DFT results

crystal & space group & case & method & remark & result \\
\hline
monoclinic HfO2 & - & pair made of a hydrogen interstitial defect and a nitrogen interstitial defect (H_i–N_i), M_tot = 0 μ_B at q = 0, M_tot = 1 μ_B at q = -1 & HSE06 & one charge is never the lowest (negative U); such values missed their lab check & relaxation energy (charge 0, from the geometry of charge -1) 2.94 eV; Huang Rhys factor (charge 0, from the geometry of charge -1) 51; effective phonon energy (charge 0, along the 0/-1 configuration coordinate) 56 meV; effective phonon energy (charge -1, along the 0/-1 configuration coordinate) 39 meV \\
Si & - & cobalt substitutional (Co_Si), M_tot = 1 μ_B at q = 0, M_tot = 2 μ_B at q = -1 & HISS & may be a broken-symmetry spin state; such values missed their lab check & relaxation energy (charge 0, from the geometry of charge -1) 0.12 eV; Huang Rhys factor (charge 0, from the geometry of charge -1) 4.7; effective phonon energy (charge 0, along the 0/-1 configuration coordinate) 24 meV; relaxation energy (charge -1, from the geometry of charge 0) 0.12 eV; Huang Rhys factor (charge -1, from the geometry of charge 0) 4.7; effective phonon energy (charge -1, along the 0/-1 configuration coordinate) 25 meV \\
4H-SiC & P63mc & Ca on Si's site, on the quasi-cubic site of Si, net spin 2 μB at charge 0 and 1 μB at charge -1 & DD-r2SCAN & the spin is unsure; such values missed their lab check & relaxation energy (charge 0, from the geometry of charge -1) 0.41 eV; Huang Rhys factor (charge 0, from the geometry of charge -1) 7.3; effective phonon energy (charge 0, along the 0/-1 configuration coordinate) 48 meV; relaxation energy (charge -1, from the geometry of charge 0) 0.43 eV; Huang Rhys factor (charge -1, from the geometry of charge 0) 7.5; effective phonon energy (charge -1, along the 0/-1 configuration coordinate) 50 meV \\
alpha-quartz SiO2 & P3221 & substitutional carbon impurity at the oxygen site (C_O), M_tot = 2 μ_B at q = 0, M_tot = 1 μ_B at q = -1 & r2SCAN & such values missed their lab check & relaxation energy (charge 0, from the geometry of charge -1) 1.27 eV; Huang Rhys factor (charge 0, from the geometry of charge -1) 24; effective phonon energy (charge 0, along the 0/-1 configuration coordinate) 43 meV; relaxation energy (charge -1, from the geometry of charge 0) 1.26 eV; Huang Rhys factor (charge -1, from the geometry of charge 0) 25; effective phonon energy (charge -1, along the 0/-1 configuration coordinate) 43 meV \\